First-principles data

We ran r2SCAN+rVV10 on the band of the O-H stretch of hydrogen-bonded OH bonded to Si (the 3rd highest in wavenumber of 3 such; one mode per cell) at the reacting site after the step O-SiMe3* + Sn(NMe2)4 → O-Sn(NMe2)3* + SiMe3(NMe2) (earlier: SiMe3(NMe2) binds at O-H and loses NMe2 as HNMe2) on α-cristobalite SiO2(101) surface with 4.9 single silanol groups per nm² (1.6 nm² cell) (remark: not checked against measurements; the product may have lower forms) and found that its absolute IR intensity A per cell (E-field perpendicular to the surface) is 690 km/mol.
We ran r2SCAN+rVV10 on La-W co-doped m-ZrO2 (P21/c), 12.5 cat% La and 6.25 cat% W (stress-free, one quasi-random Zr26La4W2O64 cell) (remark: the monoclinic phase is strongly distorted) and found that its mean Bader charge on La atoms is 2.16 e, its mean Bader charge on Zr atoms is 2.68 e, its mean Bader charge on W atoms is 3.15 e and its mean Bader charge on O atoms is -1.32 e.
When an O atom (bonded to 3 Ga; 3.56 Å from the defect) at interstitial H (charge +1; as a hydroxyl; nearest metals Ga at 2.5 Å, Ga at 2.5 Å, Ga at 2.6 Å, Ga at 2.8 Å and Ga at 2.8 Å) in amorphous Ga2O3 is calculated with LAK on r2SCAN geometries (remark: such values missed their lab check; a learned potential made the glass), the ¹⁷O NMR quadrupolar coupling parameter C_Q is 5.01 MHz.
We ran r2SCAN on HSE06 geometries on Al on Si's site next to Si on C's site in 4H-SiC in P63mc (4H polytype, charge 0, spin 1/2, on the quasi-cubic site of C and the quasi-cubic site of Si, about C3v symmetry, nucleus: C with 4 Si at 1.92 to 1.93 Å, 4.9 Å from the atom with the most spin) and found that its Voronoi atomic spin population ρ is 0.002 electrons.